Calculated properties

With binary-encounter-Bethe (BEB) theory on G0W0 levels//ωB97X-D3(BJ), we obtain for gaseous Zn(SiH3) (name: (silyl)zinc) (remark: this method missed its lab check) a σ_max (total electron-impact ionization) of 8.68 Å².
Calculations on gaseous AlMe3(OH2) (name: aquatrimethylaluminium) with binary-encounter-Bethe (BEB) theory on Hartree-Fock orbitals with an ωB97M-V threshold (remark: this method missed its lab check) yield a σ_max (total electron-impact ionization) of 14.8 Å².
With binary-encounter-Bethe (BEB) theory on G0W0 levels//ωB97X-D3(BJ), we obtain for gaseous CFI2 (name: fluorodiiodomethyl radical) (remark: this method missed its lab check) a σ_max (total electron-impact ionization) of 13.3 Å².
With binary-encounter-Bethe (BEB) theory on G0W0 levels//ωB97X-D3(BJ), we obtain for gaseous GeH2(SMe2) (name: (dimethyl sulfide)dihydridogermanium) (remark: this method missed its lab check) a σ_max (total electron-impact ionization) of 15.5 Å².
With binary-encounter-Bethe (BEB) theory on G0W0 levels//ωB97X-D3(BJ), we obtain for gaseous HfCl(NMe2) (name: chloro(dimethylamido)hafnium) (remark: not checked against measurements; the spin-orbit correction may lower a closed shell slightly too much) a σ_max (total electron-impact ionization) of 17.8 Å² and an electron ionization (EI) cross-section peak energy of 65 eV.
With binary-encounter-Bethe (BEB) theory on Hartree-Fock orbitals with an ωB97M-V threshold, we obtain for gaseous Rh(iPr-amd)(C2H4) (name: (N,N'-diisopropylacetamidinato)(ethylene)rhodium) (remark: not checked against measurements) a σ_max (total electron-impact ionization) of 35.9 Å² and an electron ionization (EI) cross-section peak energy of 76 eV.
Calculations on gaseous Mo(CO)3(PH3) (name: tricarbonyl(phosphine)molybdenum) with binary-encounter-Bethe (BEB) theory on G0W0 levels//ωB97X-D3(BJ) (remark: not checked against measurements) yield a σ_max (total electron-impact ionization) of 21.2 Å² and an electron ionization (EI) cross-section peak energy of 76 eV.
Calculations on gaseous SiBr(NMe2)3 (name: bromotris(dimethylamino)silane) with binary-encounter-Bethe (BEB) theory on G0W0 levels//ωB97X-D3(BJ) (remark: this method missed its lab check) yield a σ_max (total electron-impact ionization) of 33.3 Å².